Calculated properties

Crystal; Space group; Method; Atomisation energy per atom calculated with AFQMC [eV per atom]; Fraction of the cohesive energy due to electron correlation [%]
Cu2CaS2; P-3m1, trigonal; AFQMC on cohesion (with the RPA's size correction); 4.082; 41
rubidium thioarsenate; I-43m, cubic; AFQMC on cohesion (with the RPA's size correction); 3.21; 43
silver metaborate; Cc, monoclinic; AFQMC on cohesion (with the RPA's size correction); 5.209; 32
cubic caesium lead bromide; -; AFQMC on cohesion (with the RPA's size correction); 3.133; 35
YRbO2; R-3m, rhombohedral; AFQMC on cohesion (with the RPA's size correction); 5.67; 34
GaNaTe2; I4/mcm, tetragonal; AFQMC on cohesion (with the RPA's size correction); 2.92; 45.7
chalcopyrite LiGaTe2; I-42d; AFQMC on cohesion (with the RPA's size correction); 3.07; 40.4
Ba2Sr2As2O; I4/mmm; AFQMC on cohesion (with the RPA's size correction); 4.07; 38
disodium peroxide; Immm, orthorhombic; AFQMC on cohesion (with the RPA's size correction); 3.17; 52.5
CdSiP2; I-42d; AFQMC on cohesion (with the RPA's size correction); 3.50; 48.8
GaSiO3; P-31m, trigonal; AFQMC on cohesion (with the RPA's size correction); 5.69; 34
AlGeS; Cmcm, orthorhombic; AFQMC on cohesion (with the RPA's size correction); 4.14; 36.9